Computed values

r2SCAN meta-GGA run on RbKWO4 [C2/m] finished: calculated density = 4.57 g cm⁻³, decomposition energy (negative if stable) = 7 meV atom⁻¹, cohesive energy Ec = 5.34 eV per atom